Calculated properties

r2SCAN with HSE06 band edges predicts that an In_{Cd} center in CdGeN2 (cadmium germanium nitride) [I-42d, #122] (μ_i fixed by the host's decomposition phases) has a midgap formation energy of -1.07 eV. r²SCAN predicts that Ti2Co6B [Fm-3m, #225] has a volume magnetization μ_0M of 0.35 T and a spin polarization at the Fermi level of -85 %. r²SCAN gives a (1 0 1) slab of PbO2 (lead(IV) oxide) [Pnma, #62] (O termination above Pb) a perpendicular relaxation of the outermost oxygen atoms away from the slab's central plane of 0.29 Å. HSE predicts that a random alloy of ZnGe0.875Si0.125P2 [I-42d, #122] has a calculated bandgap energy of 1.90 eV. r²SCAN predicts that a Vac_{Gd}^{0} center in GdTa7O19 [P-6c2, #188] (Gd-rich) has an E_f (unrelaxed) of 15.79 eV and a change in total magnetic moment of -8 μ_B. r²SCAN predicts that a (0 0 1)-oriented SrAu2Si2 surface [I4/mmm, #139] (Si termination above 2 Au) has an E_vac − E_F of 4.67 eV. r2SCAN with HSE06 band edges gives a Vac_{O} center in Bi2MgO5 [Pbca, #61] (equilibrated with the material's decomposition phases, lattice site 8c (0.03, 0.68, 0.69)) (remark: further charges may be stable) a midgap formation energy of 1.08 eV. r²SCAN gives a (0 1 1)-oriented Sc5As2Se surface [Pnma, #62] (As termination above Sc) a surface formation energy of 0.93 J m-2. r²SCAN predicts that a self-trapped hole in Mg2GeO4 [Imma] has a stabilisation energy of the self-trapped state of 0.80 eV, a height of the level above the top of the valence band of 2.06 eV, a lattice distortion energy of 1.26 eV and a barrier height for site-to-site hopping of 0.07 eV. r²SCAN predicts that a (0 0 1) slab of Sn2O(CN2) (tin(II) oxide carbodiimide) [Pccn, #56] (half a plane of O termination above N) has a directionally averaged tensile surface stress of -0.2 N/m. DD-RSH-CAM predicts that an Al_{i} center in YAG (yttrium aluminum garnet) (remark: further charges may be stable) has a triple donor level (3+/2+) above E_v of 6.50 eV, a triple donor level (3+/2+) below E_c of 1.65 eV, a double donor level (2+/+) above E_v of 6.61 eV and a double donor level (2+/+) below E_c of 1.53 eV. HSE predicts that the (F_{i}–Zr_{Hf}) defect complex in monoclinic hafnia [P21/c, #14] (remark: the host may rearrange around Zr_Hf–F_i(0); Zr_Hf–F_i can rearrange into a lower defect) has an acceptor level (0/-) above E_v of 1.27 eV and an acceptor level (0/-) below E_c of 4.42 eV. r²SCAN predicts that a random alloy of La0.5Y0.5PtAl [Pnma, #62] has a heat of mixing of 10.7 meV atom⁻¹, a solid-solution interaction parameter W of 0.128 eV per shared site, a density ρ of 8.99 g/cm3 and a V/V_Vegard − 1 of 0.1 %. HSE gives a (1 0 -1)-oriented BaYAgSe3 surface [P21/m, #11] (Ba termination above Se, from the bulk band edges) an electron affinity (EA) of 1.49 eV. HSE predicts that the (101) surface of Cs3CdCl5 [I4/mcm] (ending in half a plane of Cl over Cs, from the bulk band edges) has an E_vac − E_VBM of 7.27 eV. r²SCAN predicts that a (0 3 1)-oriented Mo2Ir3B5 surface [Imm2, #44] (Ir termination above B, Ir, B, Ir and 2 B and, on the other side, B termination above Mo) has an average surface formation energy of 3.25 J m-2 and a mean tensile surface stress τ (in-plane average) of 1.8 N/m.